First-principles data

HSE06 predicts that the P_B defect in tungsten hemiboride (space group #140) (1/8 substitution) has an electronic density of states near the Fermi level (within about 0.4 eV) of 0.418 states/eV per atom.
LDA predicts that AuSrP(11-20) (space group #187) (d_slab = 8.6 Å) has an electron affinity χ of 3.0 eV.
r2SCAN predicts that ordered RbInSe1.5S0.5 (space group #6) has a ΔH_mix relative to RbInS2 (R-3m) and RbInSe2 (R-3m) of 6.786 meV atom⁻¹.
r2SCAN predicts that the As_Se defect (site 4 of 6) in HgCd5Se6 (space group #8) (1/18 substitution) has an energy of substitution of 2.2 eV.
HSE06 predicts that a neutral C interstitial in ZrNiSi (space group Imm2) (24-atom cell, from the pure elements) (remark: doubtful: it includes the strain energy of another functional's geometry) has a formation energy E_f of 0.7 eV.
HSE06 predicts that CuZr8(100) (space group #139) (d_slab = 18.9 Å) has a workfunction of 3.4 eV.
HSE06 gives Bi2PbCaAs2O12 (space group #5) a theoretical E_g of 2.1 eV.
HSE12s predicts that the (001) surface of Y2Ta2C3 (space group C2/m) (10.9 Å film) has a theoretical E_g of 0.0 eV.